monoclinic SrH2SnO2BrCl (space group #8) / r²SCAN / mean bond length between the Sn site and its 3 nearest neighbours 2.250 angstrom
tetragonal Cu2HfMg (space group #123) / GGA-PBEsol / density of electronic states g(E) within roughly 0.2 eV on either side of the Fermi level 0.656 states/eV per atom / mean carrier speed at the Fermi energy 4.487 10⁵ m/s / VRH shear modulus G 36.04 GPa / Young's modulus (Voigt–Reuss–Hill average) 95.26 GPa / c11 101.3 GPa / c12 79.45 GPa
cubic LiNaSe (space group #216) / r²SCAN / volume 22 Å3/atom
zincblende zinc selenide, uniaxially strained by +1.5% along [001] / PET-OMat-S (machine-learned potential) / strain-induced change in total energy 0.884 meV per atom / uniaxial stress (+ tensile, − compressive) 0.781 GPa
tetragonal magnesium indium selenide (MgIn2Se4) (space group #111) / r²SCAN / VRH shear modulus G 17.56 GPa / Young's modulus (Voigt–Reuss–Hill average) 45.09 GPa / c11 50.50 GPa / c12 33.71 GPa / c13 25.85 GPa
KCaSb (space group P4/nmm) / GGA-PBEsol / c13 14.69 GPa / c33 32.53 GPa / c44 6.79 GPa / optical transition energy (median) 3.299 eV / νH 0.286 / isotropic aggregate VP 3.348 km s⁻¹
tetragonal Cr4C5 (space group #87) / SCAN / calculated energy gap 0.0 eV
hexagonal Ge3PbC4 (space group #187) / GFN1-xTB (tight binding) (remark: doubtful: it relaxed to a cell whose proportions differ from the given one's by over 8%) / volume 20 Å3/atom
tetragonal Zn2HgCdSe4 (space group #82) / GW (G₀W₀@r²SCAN) / calculated energy gap 1.4 eV
trigonal Sn2ZrS3Se3 (space group #156), (0001) in-plane biaxial strain of +1%, no out-of-plane cell relaxation / r²SCAN+D3(BJ) / mean nearest-neighbour distance 2.642 angstrom / shortest Se–neighbor distance in the first coordination shell 2.695 angstrom / maximum first-shell Se–neighbour separation r_max 2.700 angstrom
Mg5In (space group P-62m) / optB86b-vdW / density of electronic states g(E) within roughly 0.2 eV on either side of the Fermi level 0.468 states/eV per atom
tetragonal Mn2BaSb2 (space group #139), uniaxially strained by +2% along [100] / GGA-PBEsol (remark: not the ground state) / min. optical phonon freq. at Γ (imag. as negative) 26.71 cm-1
tetragonal W3Ti (space group #123) / HISS / density of electronic states g(E) within roughly 0.2 eV on either side of the Fermi level 0.596 states/eV per atom / mean carrier speed at the Fermi energy 6.291 10⁵ m/s
hexagonal Ga3Au2Ca (space group #191) / optB88-vdW / density of electronic states g(E) within roughly 0.2 eV on either side of the Fermi level 0.315 states/eV per atom
tetragonal Al7AuLa2 (space group #99) / GGA-PBEsol / min. optical phonon freq. at Γ (imag. as negative) 60.62 cm-1 / ρph(300 K) in the ab plane 35.73 micro-ohm cm / phonon-limited resistivity along the c axis at 300 K 52.87 micro-ohm cm / electron-phonon coupling constant λ 0.235 / conduction-electron mean free path at 300 K 9.186 nm
monoclinic SnNi8Ge (space group #12), with the lattice vectors of Pd8SnGe / r²SCAN / total magnetic moment per atom 0.5 μ_B/atom